Relaxed structures from a DFT study of S on P's site at the In core of the 90° Shockley partial in InP (F-43m)

They can include metastable forms and reference structures, such as a clean host or a free molecule. Learned potentials proposed many of the starting structures, and made any amorphous part.

The defect in the dipole's cell (In288P287S, net moment 1 μB), relaxed in r2SCAN:
576
Lattice="20.4103 -20.5032 0.021 22.9027 20.5032 -0.0398 0 0 16.707" pbc="T T T"
P 16.277 -14.09 0.012
In 18.697 -13.24 0.01
P 11.415 -10.665 0.024
P 18.673 -10.677 0.006
P 21.136 -7.264 0.003
P 28.301 -7.271 -0.001
In 8.945 -6.376 0.012
In 23.547 -6.402 -0.001
In 30.701 -6.432 0.017
P 30.774 -3.872 0.002
P 37.687 -3.925 -0.004
P 8.845 -3.819 0.008
P 23.692 -3.841 -0.006
In 3.957 -2.98 0.007
In 18.933 -2.988 -0.002
P 19.357 -0.452 -0.005
In 1.109 0.429 0.01
In 8.168 0.417 0.024
P 36.876 2.936 -0.003
P 22.073 2.99 -0.012
In 17.391 3.911 -0.009
In 24.494 3.864 -0.014
In 39.286 3.851 -0.023
P 17.445 6.449 0.001
P 24.6 6.42 -0.008
P 31.882 6.361 0.035
In 34.305 7.25 -0.005
In 19.838 7.288 -0.007
In 27.023 7.264 -0.002
P 12.648 9.795 -0.018
P 19.841 9.836 0.001
P 27.052 9.826 -0.007
In 15.043 10.632 0.026
In 22.237 10.695 -0.011
In 29.471 10.682 0.006
P 29.436 13.246 -0.015
P 22.181 13.251 -0.015
In 17.388 14.034 -0.007
In 24.584 14.104 -0.021
P 24.452 16.66 -0.035
In 19.632 17.497 -0.029
P 3.535 -0.442 0.069
In 31.873 3.777 0.103
P 15.004 13.176 0.079
In 14.63 0.608 0.179
In 33.175 -3.071 0.263
P 33.925 -0.616 0.877
In 12.106 0.653 1.329
P 36 -0.617 1.767
P 12.747 -3.692 1.93
In 12.666 -6.294 2.036
P 30.039 -0.495 1.997
In 25.385 0.444 1.991
P 11.425 3.027 2.027
In 6.756 3.893 2.037
In 13.78 3.961 2.033
In 9.065 7.279 2.03
P 17.621 -17.507 2.096
In 20.029 -16.649 2.1
P 19.911 -14.094 2.096
P 27.084 -14.066 2.071
In 15.026 -13.267 2.102
In 22.316 -13.241 2.093
P 15.034 -10.683 2.096
P 22.285 -10.685 2.089
P 29.45 -10.685 2.077
In 31.859 -9.896 2.085
In 10.214 -9.765 2.117
In 17.463 -9.828 2.097
In 24.684 -9.823 2.088
P 31.845 -7.361 2.088
P 17.517 -7.258 2.1
P 24.72 -7.269 2.085
P 10.228 -7.172 2.103
In 19.946 -6.408 2.093
In 27.121 -6.423 2.083
P 27.225 -3.867 2.073
P 5.215 -3.82 2.108
P 20.099 -3.846 2.097
In 36.514 -3.125 2.101
In 22.526 -2.969 2.079
In 29.621 -3.034 2.086
In 7.632 -2.923 2.123
In 15.289 -2.946 2.067
P 15.905 -0.452 2.127
P 22.94 -0.429 2.061
In 4.768 0.435 2.134
In 18.291 0.432 2.114
In 40.846 0.446 2.051
P 4.393 2.98 2.076
P 18.509 2.986 2.082
P 25.71 2.991 2.061
In 35.543 3.714 2.085
In 28.169 3.821 2.069
In 20.908 3.858 2.082
P 35.507 6.318 2.071
P 21.006 6.413 2.084
P 28.244 6.392 2.08
P 13.84 6.486 2.077
In 30.679 7.239 2.128
In 16.249 7.27 2.089
In 23.409 7.281 2.083
P 16.245 9.812 2.111
P 23.436 9.84 2.081
P 30.705 9.824 2.095
In 18.635 10.668 2.09
In 25.847 10.697 2.081
P 18.582 13.218 2.091
P 25.808 13.258 2.072
In 20.968 14.088 2.075
In 28.222 14.123 2.075
P 20.835 16.642 2.059
In 23.22 17.512 2.052
P 22.844 20.058 2.052
In 34.226 -6.531 2.213
P 7.224 -0.386 2.233
P 33.034 2.879 2.239
P 34.165 -3.998 2.383
In 32.358 0.398 2.635
S 12.363 -0.438 3.85
In 28.831 0.424 4.036
In 37.1 0.421 3.995
In 11.606 -2.98 4.095
P 26.441 -0.441 4.13
P 39.583 -0.438 4.077
P 14.919 3.017 4.117
P 7.887 3.094 4.148
In 39.283 3.838 4.139
In 10.27 3.942 4.132
P 10.261 6.476 4.121
P 24.435 16.648 4.145
In 19.638 17.528 4.139
P 21.226 -17.519 4.186
In 23.623 -16.658 4.187
P 16.275 -14.102 4.184
P 23.505 -14.105 4.182
In 25.899 -13.251 4.175
In 18.694 -13.248 4.183
P 11.419 -10.677 4.196
P 18.676 -10.686 4.18
P 25.854 -10.701 4.175
In 28.251 -9.873 4.168
In 13.831 -9.769 4.174
In 21.09 -9.833 4.178
P 21.14 -7.274 4.176
P 28.249 -7.333 4.172
P 13.859 -7.177 4.153
In 30.661 -6.588 4.181
In 16.314 -6.374 4.185
In 23.546 -6.405 4.171
In 9.022 -6.252 4.195
P 30.64 -4.068 4.158
P 37.702 -3.9 4.202
P 16.437 -3.807 4.194
P 23.686 -3.849 4.166
P 9.04 -3.629 4.198
In 3.932 -2.99 4.187
In 18.909 -2.969 4.18
In 26.093 -2.987 4.159
P 3.539 -0.447 4.18
P 19.357 -0.435 4.241
In 1.13 0.433 4.159
In 21.792 0.439 4.178
In 14.793 0.472 4.192
P 29.358 2.946 4.18
P 22.089 2.989 4.165
P 36.85 2.97 4.157
In 17.329 3.847 4.162
In 24.51 3.857 4.153
P 17.41 6.399 4.178
P 24.617 6.42 4.163
P 31.878 6.353 4.238
In 34.308 7.233 4.165
In 12.655 7.295 4.168
In 19.809 7.257 4.171
In 27.038 7.28 4.164
P 12.641 9.829 4.172
P 19.827 9.81 4.174
P 27.079 9.851 4.164
In 15.051 10.62 4.207
In 22.223 10.68 4.17
In 29.501 10.73 4.175
P 22.172 13.236 4.164
P 29.503 13.316 4.16
In 17.39 14.051 4.185
In 24.573 14.094 4.158
In 8.338 0.574 4.342
In 31.857 3.768 4.322
P 15.024 13.155 4.256
In 32.93 -3.115 4.463
P 32.247 -0.635 5.106
In 10.794 0.577 5.666
P 30.169 -0.635 5.948
P 36.126 -0.493 6.143
In 29.583 -3.127 6.233
In 40.826 0.433 6.162
In 25.358 0.458 6.246
P 11.454 3.011 6.174
In 20.895 3.844 6.248
In 13.832 3.874 6.243
In 28.136 3.854 6.242
P 13.836 6.422 6.24
In 9.067 7.275 6.223
P 25.801 13.243 6.244
In 20.969 14.096 6.25
In 28.213 14.105 6.244
P 20.834 16.653 6.231
In 23.22 17.523 6.232
P 22.859 20.073 6.206
P 17.601 -17.516 6.27
In 20.015 -16.661 6.273
P 19.901 -14.103 6.274
P 27.085 -14.072 6.273
In 22.308 -13.251 6.271
In 15.067 -13.224 6.272
P 15.05 -10.653 6.258
P 22.276 -10.693 6.269
P 29.451 -10.684 6.259
In 31.854 -9.874 6.286
In 10.216 -9.77 6.283
In 17.478 -9.818 6.267
In 24.676 -9.832 6.26
P 17.53 -7.256 6.26
P 24.706 -7.279 6.263
P 31.844 -7.337 6.294
P 10.228 -7.177 6.28
In 27.109 -6.453 6.263
In 19.955 -6.407 6.263
In 12.666 -6.302 6.263
P 20.106 -3.851 6.257
P 27.188 -3.901 6.259
P 5.198 -3.844 6.266
P 12.738 -3.697 6.278
In 22.531 -2.978 6.257
In 36.5 -3.037 6.272
In 7.602 -2.918 6.28
In 15.255 -2.915 6.296
P 7.01 -0.424 6.307
P 22.948 -0.44 6.261
In 4.629 0.428 6.296
In 18.116 0.438 6.31
P 4.382 2.983 6.26
P 18.483 2.98 6.255
P 25.692 3.003 6.252
In 35.633 3.84 6.281
In 6.754 3.883 6.262
P 21.001 6.403 6.257
P 28.234 6.416 6.26
P 35.554 6.405 6.256
In 16.234 7.252 6.271
In 23.407 7.268 6.25
In 30.667 7.265 6.304
P 16.241 9.797 6.293
P 23.433 9.828 6.254
P 30.7 9.842 6.27
In 18.634 10.654 6.264
In 25.845 10.682 6.252
P 18.59 13.203 6.264
In 34.235 -6.522 6.359
P 15.633 -0.372 6.417
P 33.215 2.938 6.418
P 34.185 -3.983 6.466
In 33.823 0.45 6.814
P 10.585 -0.447 8.042
In 29.124 0.431 8.18
In 37.35 0.397 8.189
In 25.894 -13.205 8.347
P 25.873 -10.657 8.349
In 28.277 -9.823 8.346
P 13.89 -7.222 8.327
In 16.333 -6.395 8.35
P 37.687 -3.925 8.35
P 16.48 -3.838 8.345
P 23.692 -3.841 8.349
In 18.93 -2.987 8.35
In 26.101 -2.962 8.341
In 11.259 -2.916 8.282
P 19.355 -0.452 8.342
P 39.745 -0.451 8.291
P 26.632 -0.435 8.262
In 21.764 0.442 8.327
P 7.939 2.982 8.326
P 22.073 2.99 8.341
P 29.393 2.974 8.307
P 15.012 3.11 8.343
In 10.3 3.884 8.276
In 24.494 3.864 8.338
In 39.286 3.85 8.331
P 10.26 6.43 8.297
P 24.6 6.42 8.346
In 34.305 7.25 8.348
In 12.656 7.256 8.329
In 19.837 7.288 8.348
P 12.648 9.793 8.337
P 27.052 9.827 8.347
In 22.238 10.696 8.343
P 29.436 13.247 8.341
P 22.182 13.252 8.338
In 17.387 14.034 8.347
In 24.585 14.105 8.334
P 24.455 16.661 8.319
In 19.632 17.497 8.324
P 21.219 -17.52 8.363
In 23.613 -16.657 8.366
P 16.277 -14.09 8.365
P 23.511 -14.099 8.359
In 18.697 -13.24 8.364
P 11.415 -10.665 8.377
P 18.673 -10.677 8.361
In 13.839 -9.798 8.352
In 21.088 -9.825 8.358
P 21.136 -7.264 8.357
P 28.301 -7.271 8.353
In 8.945 -6.374 8.373
In 23.547 -6.402 8.353
In 30.7 -6.433 8.371
P 30.774 -3.872 8.356
P 8.845 -3.816 8.373
In 3.96 -2.979 8.365
P 3.547 -0.439 8.42
In 1.118 0.429 8.362
In 8.19 0.411 8.392
P 36.875 2.936 8.35
In 17.387 3.91 8.352
P 17.445 6.449 8.357
P 31.882 6.361 8.389
In 27.023 7.264 8.352
P 19.842 9.836 8.354
In 15.042 10.632 8.381
In 29.471 10.682 8.361
P 15.004 13.176 8.432
In 31.873 3.776 8.456
In 33.174 -3.07 8.617
In 14.541 0.605 8.565
P 33.924 -0.616 9.231
In 12.058 0.6 9.831
P 36 -0.616 10.122
P 12.752 -3.722 10.287
In 25.384 0.444 10.343
P 17.621 -17.506 10.45
P 19.911 -14.094 10.45
P 27.085 -14.061 10.42
In 22.317 -13.242 10.447
P 15.033 -10.682 10.447
P 22.285 -10.685 10.443
P 29.451 -10.687 10.428
In 31.859 -9.895 10.44
In 17.461 -9.825 10.45
In 24.685 -9.823 10.441
P 31.845 -7.361 10.441
P 24.72 -7.269 10.439
In 19.943 -6.406 10.446
In 27.121 -6.424 10.437
In 12.667 -6.303 10.387
P 27.224 -3.867 10.427
P 20.095 -3.845 10.45
In 22.523 -2.969 10.433
In 29.621 -3.034 10.44
In 15.278 -2.927 10.414
P 30.038 -0.495 10.351
P 22.939 -0.428 10.409
In 40.848 0.446 10.403
P 4.394 2.978 10.427
P 11.428 3.039 10.373
P 18.512 2.984 10.437
P 25.709 2.991 10.414
In 35.543 3.714 10.439
In 28.168 3.82 10.422
In 6.755 3.898 10.388
In 13.788 3.949 10.404
In 20.907 3.858 10.436
P 35.506 6.318 10.424
P 21.007 6.413 10.437
P 28.243 6.391 10.433
P 13.843 6.479 10.435
In 9.068 7.275 10.381
In 16.249 7.27 10.446
In 23.409 7.281 10.437
P 23.437 9.84 10.435
P 30.704 9.822 10.448
In 18.636 10.668 10.444
In 25.847 10.698 10.435
P 18.583 13.218 10.444
P 25.81 13.259 10.426
In 20.968 14.089 10.429
In 28.224 14.126 10.433
P 20.835 16.643 10.412
In 23.22 17.512 10.405
P 22.847 20.059 10.401
In 20.03 -16.649 10.453
In 15.026 -13.266 10.454
In 10.212 -9.766 10.471
P 17.514 -7.255 10.452
P 10.228 -7.177 10.458
P 5.22 -3.817 10.463
In 36.514 -3.124 10.455
In 7.64 -2.918 10.5
P 15.91 -0.442 10.469
In 4.786 0.433 10.488
In 18.282 0.43 10.461
In 30.678 7.238 10.482
P 16.246 9.811 10.465
In 34.226 -6.531 10.566
P 7.243 -0.378 10.604
P 33.034 2.878 10.592
P 34.165 -3.998 10.737
In 32.357 0.398 10.989
P 12.322 -0.424 12.214
In 37.103 0.422 12.347
In 11.636 -2.887 12.443
P 39.586 -0.437 12.43
In 28.829 0.424 12.39
P 21.227 -17.518 12.539
In 23.624 -16.66 12.539
P 16.274 -14.1 12.538
P 23.507 -14.106 12.534
In 25.9 -13.25 12.526
In 18.694 -13.246 12.536
P 11.419 -10.68 12.549
P 18.675 -10.684 12.533
P 25.855 -10.7 12.528
In 28.253 -9.876 12.521
In 13.831 -9.771 12.528
In 21.089 -9.832 12.531
P 21.138 -7.272 12.529
P 28.25 -7.335 12.525
P 13.858 -7.183 12.507
In 30.661 -6.587 12.535
In 16.309 -6.368 12.537
In 23.544 -6.405 12.525
In 9.025 -6.241 12.548
P 30.64 -4.067 12.511
P 16.429 -3.803 12.543
P 23.683 -3.848 12.519
In 3.932 -2.99 12.54
In 18.899 -2.967 12.532
In 26.091 -2.987 12.513
P 3.539 -0.447 12.528
P 26.439 -0.44 12.483
In 1.132 0.433 12.51
In 14.716 0.406 12.542
In 21.794 0.438 12.529
P 29.358 2.946 12.533
P 14.928 2.974 12.472
P 22.091 2.988 12.518
P 36.851 2.97 12.51
P 7.877 3.105 12.499
In 17.318 3.837 12.514
In 39.284 3.84 12.492
In 10.266 3.941 12.472
In 24.511 3.857 12.507
P 17.411 6.392 12.531
P 24.618 6.42 12.517
P 10.26 6.479 12.474
In 34.308 7.232 12.518
In 12.655 7.293 12.521
In 19.807 7.254 12.524
In 27.038 7.279 12.517
P 12.642 9.829 12.525
P 19.827 9.808 12.528
P 27.079 9.85 12.517
In 22.223 10.679 12.523
In 29.501 10.731 12.528
P 22.172 13.236 12.517
P 29.506 13.314 12.513
In 17.39 14.051 12.539
In 24.572 14.094 12.512
P 24.434 16.648 12.498
In 19.638 17.528 12.492
P 37.702 -3.9 12.556
P 9.063 -3.633 12.554
P 19.364 -0.437 12.585
P 31.878 6.351 12.591
In 15.051 10.62 12.56
P 15.024 13.156 12.609
In 8.351 0.589 12.736
In 31.856 3.767 12.676
In 32.93 -3.115 12.816
P 32.247 -0.635 13.46
In 10.837 0.589 13.997
P 30.169 -0.635 14.302
P 36.128 -0.492 14.496
In 40.827 0.433 14.515
P 11.435 3.031 14.536
P 17.601 -17.515 14.623
In 20.016 -16.661 14.626
P 19.901 -14.102 14.627
P 27.083 -14.066 14.629
In 22.309 -13.251 14.624
In 15.067 -13.222 14.627
P 15.049 -10.651 14.615
P 22.277 -10.693 14.622
P 29.451 -10.685 14.614
In 31.853 -9.872 14.638
In 10.215 -9.772 14.635
In 17.476 -9.815 14.62
In 24.676 -9.832 14.614
P 17.527 -7.253 14.612
P 24.706 -7.279 14.616
P 31.844 -7.336 14.647
P 10.228 -7.182 14.631
In 27.11 -6.453 14.616
In 19.952 -6.406 14.616
In 12.666 -6.305 14.617
P 27.188 -3.901 14.612
P 5.196 -3.847 14.618
P 20.102 -3.849 14.609
P 12.739 -3.718 14.624
In 29.582 -3.127 14.586
In 22.528 -2.978 14.611
In 36.501 -3.037 14.626
In 7.603 -2.925 14.613
P 22.946 -0.439 14.617
In 25.356 0.458 14.601
P 4.38 2.983 14.615
P 18.489 2.98 14.607
P 25.692 3.003 14.606
In 20.898 3.844 14.601
In 35.634 3.84 14.634
In 6.75 3.891 14.611
In 13.822 3.864 14.567
In 28.135 3.853 14.596
P 13.838 6.416 14.591
P 21.002 6.403 14.61
P 28.233 6.415 14.614
P 35.554 6.405 14.61
In 9.067 7.274 14.576
In 16.233 7.251 14.619
In 23.407 7.268 14.603
P 16.242 9.796 14.646
P 23.433 9.827 14.608
P 30.699 9.84 14.623
In 18.634 10.653 14.616
In 25.844 10.681 14.605
P 18.59 13.202 14.617
P 25.8 13.241 14.597
In 20.969 14.096 14.603
In 28.212 14.102 14.594
P 20.833 16.653 14.584
In 23.219 17.523 14.585
P 22.86 20.073 14.557
In 34.235 -6.521 14.712
In 15.246 -2.922 14.653
P 6.985 -0.436 14.663
In 4.616 0.426 14.652
In 18.136 0.436 14.655
In 30.666 7.263 14.657
P 34.185 -3.983 14.819
P 15.675 -0.386 14.756
P 33.216 2.938 14.772
In 33.825 0.45 15.167
P 10.553 -0.448 16.379
In 29.123 0.431 16.534
In 37.351 0.397 16.541
In 11.256 -2.912 16.6
P 39.746 -0.45 16.644
P 26.631 -0.435 16.616
In 10.292 3.892 16.632
P 21.218 -17.52 16.717
In 23.612 -16.656 16.719
P 23.51 -14.098 16.713
In 25.893 -13.205 16.703
P 25.873 -10.657 16.704
In 13.838 -9.797 16.712
In 21.089 -9.825 16.71
In 28.277 -9.823 16.699
P 13.889 -7.219 16.688
In 16.334 -6.399 16.707
P 16.482 -3.841 16.701
In 26.101 -2.962 16.694
In 21.767 0.442 16.686
P 7.932 2.986 16.678
P 29.393 2.975 16.661
P 15.009 3.122 16.685
P 10.258 6.435 16.658
In 12.655 7.258 16.674
